compound  symmetry  system  functional  remark  result
SrCuSn3  I4mm  on the lattice of SrCuGe3  r²SCAN  -  average DOS within approximately ±0.2 eV of the Fermi level 0.175 states/eV per atom; directionally averaged bare plasma frequency 5.337 eV; intraband plasma frequency ω_p (E ∥ ab) 6.297 eV; free-carrier plasma energy in the c direction 2.479 eV; ρ × λ (directional average) 22.18 10⁻¹⁶ Ω m²; (ρλ)_ab 16.59 10⁻¹⁶ Ω m²
half-Heusler NbCoSb  -  constrained to the CoZnSb lattice  GGA-PBEsol  -  average DOS within approximately ±0.2 eV of the Fermi level 1.429 states/eV per atom; Fermi-surface average of v_F 2.235 10⁵ m/s; largest single-site spin moment (m_max) 0.000 μB; directionally averaged bare plasma frequency 4.020 eV; ρ × λ (directional average) 9.121 10⁻¹⁶ Ω m²
SnNiPd2  Fm-3m  -  GGA-PBEsol  -  average DOS within approximately ±0.2 eV of the Fermi level 0.571 states/eV per atom; Fermi-surface average of v_F 6.020 10⁵ m/s
CaNiCu2  R3m  -  r2SCAN+rVV10  -  average DOS within approximately ±0.2 eV of the Fermi level 0.431 states/eV per atom; Fermi-surface average of v_F 5.820 10⁵ m/s
HfPd2Mg  P63/mmc  -  GAM  -  average DOS within approximately ±0.2 eV of the Fermi level 0.661 states/eV per atom
Sc2Si3Ge  R-3m  constrained to the Sc2Al3Ge lattice  GGA-PBEsol  doubtful  average DOS within approximately ±0.2 eV of the Fermi level 0.905 states/eV per atom
Al5PdY  P4/mmm  constrained to the YNiAl5 lattice  vdW-DF3-opt2  -  average DOS within approximately ±0.2 eV of the Fermi level 0.299 states/eV per atom
ZnLa2  Cmcm  -  GGA-PBEsol  -  average DOS within approximately ±0.2 eV of the Fermi level 1.041 states/eV per atom; Hill shear modulus 19.99 GPa; VRH-averaged elastic modulus E 51.33 GPa; Poisson's ratio from the Hill-averaged bulk and shear moduli 0.284; longitudinal sound speed in the polycrystalline material 3.144 km/s; speed of sound (shear waves, polycrystal) 1.727 km/s
La2C  P-3m1  -  WC  -  average DOS within approximately ±0.2 eV of the Fermi level 0.771 states/eV per atom; Fermi-surface average of v_F 3.392 10⁵ m/s
Pd2VTa  P4mm  -  r2SCAN+SOC  -  average DOS within approximately ±0.2 eV of the Fermi level 0.814 states/eV per atom; Fermi-surface average of v_F 2.958 10⁵ m/s
AgHf5  P4/mmm  -  HSE  -  average DOS within approximately ±0.2 eV of the Fermi level 0.728 states/eV per atom; Hill shear modulus 60.01 GPa; VRH-averaged elastic modulus E 151.7 GPa; elastic tensor component C11 195.9 GPa; elastic tensor component C12 41.47 GPa; elastic tensor component C13 82.67 GPa
Al4InN3As2  I-4m2  -  HSE  -  average DOS within approximately ±0.2 eV of the Fermi level 0.041 states/eV per atom; Hill shear modulus 58.13 GPa; VRH-averaged elastic modulus E 151.6 GPa; elastic tensor component C11 226.8 GPa; elastic tensor component C12 89.12 GPa; elastic tensor component C13 96.87 GPa
Y2GeSi2  Immm  -  HSE  -  average DOS within approximately ±0.2 eV of the Fermi level 0.231 states/eV per atom; Hill shear modulus 58.69 GPa; VRH-averaged elastic modulus E 142.4 GPa; Poisson's ratio from the Hill-averaged bulk and shear moduli 0.213; longitudinal sound speed in the polycrystalline material 5.708 km/s; speed of sound (shear waves, polycrystal) 3.445 km/s
NiRu3Mo2  P-6m2  +2.25% shear deformation between [11-20] and [1-100]  GGA-PBEsol  -  average DOS within approximately ±0.2 eV of the Fermi level 1.158 states/eV per atom; spin polarisation near the Fermi level -8.41 %; largest single-site spin moment (m_max) 0.202 μB; E(ε) − E(0) 2.536 meV per atom; σ_shear 2.584 GPa
K6Hg3O  C2/m  at 3 GPa  HSE  doubtful: it relaxed to a cell whose proportions differ from the given one's by over 8%  average DOS within approximately ±0.2 eV of the Fermi level 0.418 states/eV per atom
BaSi2 (barium silicide)  P-3m1  constrained to the CaSi2 lattice  DFT-LDA  -  average DOS within approximately ±0.2 eV of the Fermi level 0.342 states/eV per atom; Fermi-surface average of v_F 5.823 10⁵ m/s